formula  space group  system  theory  remark  result
gas-phase reaction SiI3OC(CH3)(CHC(CH3)(O)) → CH3CCC(CH3)O + SiI3OH  -  -  RPBE//PBE0-D3(BJ)  not checked against measurements  ΔHr(T = 298 K) 86.9 kJ/mol
gas-phase reaction Ni(dmap)2 + H2O → Ni(OH)(dmap) + Hdmap  -  dmap: 1-dimethylamino-2-propoxo  PBE0-D3(BJ)  not checked against measurements; a ground state's spin is unsure  298 K reaction enthalpy 75.8 kJ/mol; ΔS_rxn at 298 K and 1 bar 88 J/(mol K)
the gas-phase dissociative ionization e⁻ + GeOI2 → GeOI⁺ (rearranged) + I + 2 e⁻  -  -  ωB97M-V//ωB97X-D3(BJ)  not checked against measurements  0 K thermochemical threshold energy 9.93 eV
Si(100)-(2×1) with the dangling bond of every dimer atom saturated by one H  -  C atom (in C5H9O2; bonded to H, O and 2 C) of reacted acetylacetone (enol) (turned into C5H9O2 (with H from the slab, on Si)), surface coverage 0.85 nm⁻²  HSE06 ΔSCF on r2SCAN+rVV10 geometries  other products may be lower  C 1s core ionization energy (relative to the vacuum level of the surface with no adsorbate, calibrated using one experimental peak) 291.02 eV
bixbyite In2O3  -  vacancy on In's site, In site with C2 symmetry, charge state -3, free-carrier scattering neglected, defect concentration 1 × 10²⁰ cm⁻³, at 300 K, within the RTA  HSE06 (partly with r2SCAN force constants) + T-matrix and Boltzmann transport  the same calculation in r2SCAN missed its lab check on dopants that give free carriers; the defect's scattering is probably a little low; the change in the bonds probably reaches beyond the atoms calculated; a lower structure may have been missed; this charge state may not be the stable one  phonon frequency at 50% cumulative lattice thermal conductivity 1.2 THz; phonon mean free path Λ corresponding to a normalized cumulative thermal conductivity of 50% 140 nm
orthorhombic Lu3Ru2Ge3  Cmcm  r2SCAN-relaxed structure, a < b < c  r2SCAN + SOC  -  mean Fermi velocity vF 3.50 ×10⁵ m/s
bare Cu(111)  -  ordered monolayer of the carboxylic acid C19H38O2 (R-COOH → RCOO* + ½ H2, R = octadecyl), 3.64 molecules per nm², 1 per cell  optB88-vdW on rev-vdW-DF2 geometries  not checked against measurements; noisy by about 0.05 eV  φ (uncoated substrate) 5.08 eV
isolated neutral Ga–Se atom pair  -  lowest electronic state found, unrestricted calculation  scalar-relativistic r2SCAN  -  spin-squared expectation value ⟨S²⟩ at 0.6 Å 0.75; spin-squared expectation value ⟨S²⟩ at 0.7 Å 0.76; spin-squared expectation value ⟨S²⟩ at 0.8 Å 0.75; spin-squared expectation value ⟨S²⟩ at 0.9 Å 0.75; spin-squared expectation value ⟨S²⟩ at 1 Å 0.75; spin-squared expectation value ⟨S²⟩ at 1.1 Å 0.75
gas-phase dissociative electron attachment e⁻ + Se(SiMe3)2 → Se(SiMe3) + SiMe3⁻  -  -  B2GP-PLYP-D3(BJ)//ωB97X-D3(BJ)  not checked against measurements  0 K thermochemical threshold energy 2.80 eV
amorphous SiO2 with 4.1 Si-CH3 per nm²  -  band of the antisymmetric C-H stretch of CH3 bonded to Si (11 modes per cell), 1.5 nm² cell  PBEsol  not checked against measurements; one small patch, and a learned potential made the glass; rough, from few k-points  IR intensity per cell summed over both in-plane directions 44 km/mol
alpha-phase Al2O3 with a clean exposed (0001) plane  -  ordered monolayer of the thiol C8H18S (R-SH → RS* + H*, R = octyl, H* on a surface anion), coverage 3.41 molecules nm⁻², 2 per surface cell  rev-vdW-DF2  not checked against measurements  average reaction energy per adsorbate (uncoated surface and gas as reference, negative = favourable) -2.00 eV; reaction energy per unit area relative to the uncoated surface and gas-phase molecules (negative = favorable) -6.8 eV/nm²
subsurface interstitial C under the Rh(111) surface  -  1.8 C atoms/nm², most stable site 2.15 to 4.3 Å deep  rev-vdW-DF2  -  h_C above the clean-surface top atomic plane -3.22 angstrom; shortest C–Rh distance 2.00 angstrom; Bader charge on C -0.51 e
reaction Co(acac)3(g) + SiH3N(CH3)2(g) → CoSi(s) + 2 CH2CCHCCH(g) + HCN(g) + 6 CO(g) + 21/2 H2(g)  -  acac: acetylacetonate  optB88-vdW//rev-vdW-DF2  this method missed its lab check, putting depositions too far uphill  ΔE_elec of reaction 19.32 eV; reaction free energy at 200 °C with each gas at 1 bar 4.49 eV; reaction free energy at 300 °C with each gas at 1 bar 1.96 eV; reaction free energy at 400 °C with each gas at 1 bar -0.58 eV
reaction CO* → C* + O* on Si-terminated PtSi(011) (axes b < a < c)  -  -  r2SCAN+rVV10//rev-vdW-DF2  the same calculation in rev-vdW-DF2 missed its lab check; the surface itself rearranges; a much lower path may exist  ETS − EIS, with the adsorbed reactant as initial state 2.41 eV; energy of the activated complex relative to the reactant in the gas phase 1.63 eV
LaRhAs  I41md  r2SCAN structure  HSE06 + Boltzmann transport with a constant relaxation time  the same calculation in r2SCAN missed its lab check on Hall coefficients for a constant mean free path; a component's sign depends on the scattering that is assumed  normal Hall coefficient at 295 K (low field along a, negative for n-type conduction) 3.58 ×10⁻¹⁰ m³/C; low-field ordinary Hall coeff. (295 K, B ∥ c, n-type negative) -0.684 ×10⁻¹⁰ m³/C; direction-averaged ordinary low-field Hall coefficient RH at 295 K (negative for electrons) 2.16 ×10⁻¹⁰ m³/C
chlorinated monoclinic HfO2(-111) surface at a Cl coverage of 9.2 nm⁻²  -  reaction Hf* + Cl* + Hdmae(g) → Hf(dmae)* + HCl(g) (dmae = 2-dimethylaminoethoxide) at a top Hf atom (originally bonded to 4 O and 3 Cl), simulation cell with a 1.31 nm² cross-section parallel to the surface  HSE06-D3(BJ)//r2SCAN+rVV10  not checked against measurements; includes the strain of a crowded layer; may include a rearrangement of the surface  ΔE_uptake of the ligand -0.88 eV
gaseous GeCl2(PMe3)  -  name: dichloro(trimethylphosphine)germanium  ωB97M-V//ωB97X-D3(BJ)  -  change in cation energy upon geometry optimization from the neutral structure -0.59 eV
phosphosilicate glass (P/Si molar ratio 0.125, simulated as Si32P4O74)  -  one CO molecule, one amorphous cell, at the diffusion path's bottleneck, nearest atom 2.21 Å from its center in the gas-free matrix, minimum penetrant–matrix distance O–O 2.53 Å  transition-state theory on r2SCAN+rVV10  not checked against measurements; the glass is a bond-switching model; uncertain by an order of magnitude or more; a real film may be far more permeable  log10 of that cell's dilute-gas permeability in mol/(m s Pa) at 25 °C -28.4; log10 of that cell's dilute-gas permeability in mol/(m s Pa) at 200 °C -23.6; log10 of that cell's dilute-gas permeability in mol/(m s Pa) at 400 °C -21.1; log10 of that cell's dilute-gas permeability in mol/(m s Pa) at 900 °C -18.5
zinc-blende SiGe  -  H interstitial next to a B-on-Ge substitution (H_i–B_Ge), an ordered alloy, charge -1, spin 1/2, about C3v symmetry, nucleus: Si with 4 Ge at 2.40 Å, 8.09 Å from the atom with the most spin, mean of 3 alike  HSE06  this charge is never the stable one; probably depends on the cell's size; the isotropic part lacks core polarization  Fermi-contact hyperfine coupling a for silicon-29 -19.5 MHz; anisotropic HF interaction constant b for ²⁹Si (defined by A∥ = a + 2b) -0.69 MHz
bare Ru(0001)  -  C atom (bonded to 2 H, C and Al) of intact adsorbed AlEt3, coverage 0.99 per nm²  r2SCAN ΔSCF on r2SCAN+rVV10 geometries  not checked against measurements; partly dissociated, with a bond stretched by over 18%  core-level C 1s binding-energy shift (relative to C bonded to 2 H, C and Al in gaseous AlEt3, after adding the adsorbate-free surface's work function) -0.88 eV; initial-state part of the C 1s shift (relative to C bonded to 2 H, C and Al in gaseous AlEt3, after adding the adsorbate-free surface's work function) 1.07 eV; final-state (screening) part of the C 1s shift (relative to C bonded to 2 H, C and Al in gaseous AlEt3, after adding the adsorbate-free surface's work function) -1.95 eV
a-InGaZnO4 (low density, 4.75 g/cc)  -  O atom (bonded to 1 In, 1 Ga and 1 Zn; 3.27 Å from the defect) at an O vacancy holding one H (charge -1; as H on metal; the missing O was bonded to 1 Ga and 3 Zn; nearest metals Ga at 1.7 Å, Zn at 1.8 Å, Zn at 2.1 Å, Ga at 3.7 Å and In at 3.7 Å)  r2SCAN  not checked against measurements; a learned potential made the glass; it may ionize in a larger cell; metals trap two of the electrons, and in HSE06 such forms are almost never as stable as charge +1; without the cell's charged background, about 0.2 eV higher per unit of positive charge; with the core hole its sign may differ  initial-state O 1s core-level binding energy shift relative to the O average in the defect-free film -0.42 eV; initial-state O 1s core-level shift (CLS) from the same atom's binding energy in the pristine structure -0.33 eV
reaction Ti(N(CH3)2)2Cl2* → Ti(CH3NCH2)(N(CH3)2)Cl2* + H* on Al-terminated γ-TiAl(110)  -  -  rev-vdW-DF2  this method puts whole depositions too far uphill  reaction energy at infinite separation of the adsorbed species 0.00 eV
clean (110) facet of W  -  reaction CoCp(CO)2 → Co(C5H5)(CO)* + CO* (CoCp(CO)2 = dicarbonyl(cyclopentadienyl)cobalt), cell footprint 1.13 nm²  rev-vdW-DF2//r2SCAN+rVV10  not checked against measurements  reaction energy before product desorption, relative to the separated reactants, with the surface annealed -4.77 eV
rutile GeO2  -  N-on-O substitution (NO)  HSE06  not checked against measurements  ZPL energy for hole capture by the -1 charge state 2.22 eV; relaxation energy for hole capture in charge state -1 1.20 eV; mean phonon energy of the q → q + 1 hole-capture transition with q = -1 69 meV; lower limit of the Huang-Rhys parameter for hole capture at q = -1 17.4; classical hole capture barrier from the configuration coordinate diagram (initial charge -1) 0.22 eV; PL peak position for radiative hole capture by the -1 charge state 1.02 eV